First-principles data

crystal & symmetry & system & functional & remark & result \\
\hline
Na2CrO4 & I-42m & - & HSE12s & - & calculated smallest direct gap 4.919 eV \\
Ta$_{2}$Nb$_{3}$V$_{2}$N$_{7}$ (tantalum niobium vanadium nitride) & No. 156 & Cl on the N site ($\mathrm{Cl_{N}}$) (site 4 of 7), 4.76% Cl doping & MS-PBEl & doubtful: the moment doesn't fit the electron count, so bands are partly filled on this k-mesh & net spin moment of the cell 0.798 μB; largest spin moment on one atom 0.258 μB \\
chalcopyrite copper aluminum disulfide & No. 122 & Sn on the Cu site ($\mathrm{Sn_{Cu}}$), sublattice concentration 1/10 & SevenNet-l3i5+D3(BJ) (machine-learned potential) & - & substitution energy 1.71 eV \\
IrNiSe4 & C2/m & - & rev-vdW-DF2 & - & density of states within about 0.2 eV of the Fermi level 0.433 states/eV per atom \\